Calculated properties

[rev-vdW-DF2] SnZrHf2S8 (space group No. 1), at 0.5 GPa (remark: doubtful): CBM effective mass = 0.49 m_0
[PBEsol] TaTl2KSe4 (space group No. 121): CBM effective mass = 1.03 m_0
[PBEsol] ordered Mg0.5Cd0.25Zn0.25Te (space group No. 121), -2% biaxial strain in the (001) plane: CBM effective mass = 0.13 m_0
[SCAN+rVV10] ordered Mg0.25Cd0.25Zn0.5S (space group No. 121): CBM effective mass = 0.21 m_0
[TASK] Al2MgSe2Te2 (space group No. 5): CBM effective mass = 0.39 m_0
[LDA] beta-beryllium oxide, +1% biaxial strain in the (100) plane: CBM effective mass = 0.60 m_0
[TM] GaSiSbN4 (space group No. 146) (remark: doubtful: the cell isn't fully relaxed): CBM effective mass = 0.32 m_0
[r2SCAN] Li2NiPbO4 (space group P2/m): CBM effective mass = 0.45 m_0
[HSE06+D3] C9H6FNO3Te (space group No. 2) (remark: doubtful: two programs disagree under rVV10): CBM effective mass = 3.10 m_0
[HSE06+D3] ordered Al0.75In0.25SF (space group No. 156): CBM effective mass = 0.34 m_0
[SCAN+rVV10] SrCF (space group No. 12): CBM effective mass = 0.86 m_0
[WC] Sc4Sr2BaO9 (space group No. 166): CBM effective mass = 0.60 m_0